Simulation summary

Formula & System & Theory & Remark & Result \\
\hline
free-standing (001) slab of polar orthorhombic (Pca21) ZrO$_2$ with 6 cation layers & polar axis [001], 1×2 slab with 2 OH⁻ added to the positively poled face and 2 H⁺ to the negatively poled face, 2 Zr replaced by Ga and 1 O removed per 53 Å² cell, Ga in the outermost cation layer of the positively poled face & r²SCAN+rVV10 & not checked against measurements; includes a lasting rearrangement of the host & layer-resolved mean bond-vector change on doping, cation layer 1 from the positive polar surface 0.46 Å; layer-resolved mean bond-vector change on doping, cation layer 2 from the positive polar surface 0.14 Å; layer-resolved mean bond-vector change on doping, cation layer 3 from the positive polar surface 0.05 Å; layer-resolved mean bond-vector change on doping, cation layer 4 from the positive polar surface 0.02 Å; layer-resolved mean bond-vector change on doping, cation layer 5 from the positive polar surface 0.01 Å; layer-resolved mean bond-vector change on doping, cation layer 6 from the positive polar surface 0.00 Å \\
a free-standing (101) film of 6 cation layers cut from tetragonal (P42/nmc) ZrO2 & indexed on a 3.6 × 3.6 × 5.2 Å cell, 1×2 cell, bare, doped with 2 La for Zr and 1 O vacancy per 91 Å² cell, dopants in the second cation layer & r²SCAN+rVV10 & not checked against measurements & mean change on doping in the bond vectors of cation layer 1, counted from the face near the dopants 0.46 Å; mean change on doping in the bond vectors of cation layer 2, counted from the face near the dopants 0.30 Å; mean change on doping in the bond vectors of cation layer 3, counted from the face near the dopants 0.12 Å; mean change on doping in the bond vectors of cation layer 4, counted from the face near the dopants 0.05 Å; mean change on doping in the bond vectors of cation layer 5, counted from the face near the dopants 0.04 Å; mean change on doping in the bond vectors of cation layer 6, counted from the face near the dopants 0.05 Å \\
7-cation-layer free-standing (0001) slab of hexagonal wurtzite GaN (P63mc) & 2 × 2, OH⁻ and H⁺ adsorbed on the positive and negative faces respectively, 3 of each per cell, 1 Al for Ga per 35 Å² cell in the middle layers & r²SCAN+rVV10 & not checked against measurements & layer-resolved mean bond-vector change on doping, cation layer 1 from the positive polar surface 0.00 Å; layer-resolved mean bond-vector change on doping, cation layer 2 from the positive polar surface 0.00 Å; layer-resolved mean bond-vector change on doping, cation layer 3 from the positive polar surface 0.02 Å; layer-resolved mean bond-vector change on doping, cation layer 4 from the positive polar surface 0.03 Å; layer-resolved mean bond-vector change on doping, cation layer 5 from the positive polar surface 0.01 Å; layer-resolved mean bond-vector change on doping, cation layer 6 from the positive polar surface 0.00 Å \\
substrate-free SnO$_2$ film (tetragonal rutile, P42/mnm) with (110) orientation and 6 layers of cations & p(2×1), clean surfaces, 1 Ti on Sn sites per 43 Å², dopants in the top cation layer & r²SCAN+rVV10 & not checked against measurements & mean change on doping in the bond vectors of cation layer 1, counted from the face near the dopants 0.08 Å; mean change on doping in the bond vectors of cation layer 2, counted from the face near the dopants 0.01 Å; mean change on doping in the bond vectors of cation layer 3, counted from the face near the dopants 0.00 Å; mean change on doping in the bond vectors of cation layer 4, counted from the face near the dopants 0.00 Å; mean change on doping in the bond vectors of cation layer 5, counted from the face near the dopants 0.00 Å; mean change on doping in the bond vectors of cation layer 6, counted from the face near the dopants 0.00 Å \\